Computed values

HISS predicts that normal Ga-O bond near the interface of a-HfO2 on a-InGa3Zn2O8 (2.2 Å into the amorphous InGa3Zn2O8 from interface 1, total charge 0, reaction: Ga-O + HF → Ga-F + H-O) (remark: one path at one site in one model; the bonds that change differ from those named; an end point may not be fully relaxed; the path dips below its start; not checked against measurements) has an initial-state energy relative to the isolated neutral site and gas-phase HF of -0.20 eV. LAK + Landauer transport gives interstitial F at the Σ3 (112)[1-10] symmetric tilt grain boundary in CsCl-type NiAl (1.24 solute atoms per nm²) (remark: the same calculation in r2SCAN missed its lab check on pure metals' clean boundaries; may not be converged) an impurity-induced excess boundary resistance (resistance × area) of 0.149 fΩ m², an area-specific resistance of 0.455 fΩ m², a mean probability of electron backscattering at the interface of 32.3 % and a conductance per area from the Landauer formula of 0.7087 ×10¹⁵ S/m². RPBE//rev-vdW-DF2 gives the reaction Al(dmap)Cl* → AlCl* + dmap* on Al-terminated θ-CuAl2(001) (dmap: 1-dimethylamino-2-propoxide) (remark: this method puts whole depositions too far uphill) a reaction energy with each species adsorbed separately of 0.66 eV. optB88-vdW//r2SCAN+rVV10 predicts that the reaction CoCp(CO)2 → Co(C5H5)(CO)* + CO (CoCp(CO)2 = dicarbonyl(cyclopentadienyl)cobalt) on methylated amorphous SiO2 with 2.8 Si-CH3/nm² and 1.4 OH/nm² (model of SiOCH) (surface cell area 1.45 nm²) (remark: r2SCAN+rVV10 missed its lab check on barriers; one patch of a glass that a learned potential made; the slab may have a lower form) has a barrier height measured from the adsorbed state of 1.96 eV and an apparent activation energy relative to the separated reactants of 1.02 eV. a collision-limit estimate on ωB97M(2)//PBE0-D3(BJ) predicts that the gas-phase reaction GeMe3(NMe2) → GeMe2(NMe2) + Me (remark: not checked against measurements) has a log10 of the upper limit to the high-pressure-limit rate constant (s⁻¹) at 200 °C of -17.8, a log10 of the upper limit to the high-pressure-limit rate constant (s⁻¹) at 300 °C of -11.5 and a log10 of the upper limit to the high-pressure-limit rate constant (s⁻¹) at 400 °C of -7.0. DD-PBE0 gives interstitial Cl in amorphous In-Ga-Zn-O with an In:Ga:Zn atomic ratio of 3:2:1 (where the charge -1 state is a chloride ion with Cl bound to one Ga at 2.33 Å and one In at 2.79 Å, Fermi energy at the conduction band edge, relative to half a Cl2 molecule) (remark: a learned potential made the glass; not checked against measurements; one site in one model) a formation energy in charge state -1 of -1.50 eV. r2SCAN gives a regular Hf-O bond near the interface of orthorhombic Hf0.5Zr0.5O2(100) on amorphous SiO2 (0.2 Å into the orthorhombic Hf0.5Zr0.5O2 from interface 1, total charge 0, reaction: among the atoms of Hf-O + H2O, a step that breaks Hf-O, O-Si and O-H and forms O-H) (remark: one path at one site in one model; not checked against measurements) a reaction energy ΔEr (EFS − EIS) of 0.22 eV. TASK gives nitrogen vacancy near the interface of silicon (001) with Si4O5N2 (layer: amorphous Si4O5N2, distance from interface 1: 4.1 Å, bonded atoms: 3 Si) (remark: one site in one model; shallow levels aren't counted; the defect moves or rebonds away from this site; includes a wider rearrangement of the stack) a stable charge state q for EF = EV (Si) of 1 e and a stable defect charge at the n-type limit of the Si gap (EF = E_CBM) of 0.00 e.